HSE run on CaMoO4 [C2/m], 2p3/2 core orbital of calcium finished: core-electron binding energy (CEBE) measured from the VB top = 342.48 eV